Calculated properties

Crystal  System  Theory  Remark  Lower limit of log10 of the uptake rate on Mo(110) over that on Si3N4 (250 °C)  Lower limit of log10 of the uptake rate on Mo(110) over that on Si3N4 (400 °C)  Lower limit of log10 of the uptake rate on Mo(110) over that on Si3N4 (550 °C)  Upper limit of log10 of the uptake rate on Mo(110) over that on Si3N4 (250 °C)  Upper limit of log10 of the uptake rate on Mo(110) over that on Si3N4 (400 °C)  Upper limit of log10 of the uptake rate on Mo(110) over that on Si3N4 (550 °C)
pristine Mo(110) compared with an amorphous Si3N4 surface carrying 4.3 NH2 and 4.3 NH groups per nm²  initial uptake of MoCl5 after the inhibitor benzotriazole (100 Pa; a full layer wherever it stays), precursor pressure of 10 Pa  transition-state theory on r2SCAN+rVV10 (no better than guessing on published processes)  this method missed its lab check on sticking probabilities; first steps on ideal surfaces, not a film's selectivity; one patch of a glass that a learned potential made; the limits are for a further step that takes 1 s or no time; the slab has a lower form; this approach missed its lab check on selectivity; uptake on Mo(110) may be too high; uptake on Si3N4 is rough  11.9  10.5  9.7  24.8  20.6  17.9